N-doped Rh(111)/bcc Ta(110) coincidence interface, most favourable solute site, one atom per 0.75 nm² of interface, 6:5 surface-cell matching, twisted by 19.5°, Ta lattice strained -0.4% and -2.4% / r2SCAN meta-GGA (remark: an idealized interface, with no sites tried inside the Ta) / solute-to-nearest-Ta distance for the N solute 2.00 Å / net atomic charge of the N solute (Bader) -1.72 e / V_Voronoi of the N solute 10.4 Å3
interstitial N at the coincidence interface of tetragonal MoSi2(110) with bcc Ta(110), most stable site, one solute atom per 1.06 nm², matched at 3:7 surface cells, rotated by 24.7°, Ta strained by 1.4% and -3.1% / r2SCAN meta-GGA (remark: an idealized interface, with no sites tried inside the Ta) / solute-to-nearest-Ta distance for the N solute 2.00 Å / net atomic charge of the N solute (Bader) -1.71 e / V_Voronoi of the N solute 10.5 Å3